Simulation summary

PBEsol ΔSCF on r2SCAN geometries predicts that Cl on Se's site next to a vacancy of Se in 2H-WSe2 (P63/mmc) (2H polytype, at the measured lattice, charge -1, atom: Cl with 3 W at 2.43 to 2.45 Å, part of the defect) (remark: such values missed their lab check, which had only other elements) has a ΔEB(Cl 2p) relative to Cl_Se (q = +1) of -0.95 eV. r2SCAN ΔSCF predicts that Cl on O's site next to interstitial H in monoclinic ZrO2 (P21/c) (charge 0, on the O site with 3 Zr at 2.05 to 2.16 Å, atom: Cl with 5 Zr at 2.44 to 3.19 Å and 9 O at 2.56 to 3.02 Å, part of the defect) (remark: such values missed their lab check, which had only other elements) has a ΔEB(Cl 2p) relative to Cl_O (q = +1) of -0.37 eV, an initial-state component of the Cl 2p XPS chemical shift, referenced to chlorine substituting for oxygen in the +1 charge state of -0.25 eV and a Cl 2p XPS shift due to final-state effects (referenced to chlorine substituting for oxygen in the +1 charge state) of -0.12 eV. PBEsol ΔSCF on r2SCAN geometries predicts that the Cl_{O}–F_{O} center in α-aluminum oxide (charge 0, atom: Cl with 4 Al at 2.18 to 2.34 Å, 9 O at 2.65 to 2.81 Å and 1 F at 2.67 Å, part of the defect) (remark: such values missed their lab check, which had only other elements) has a ΔEB(Cl 2p) relative to Cl_O (q = +1) of -0.56 eV.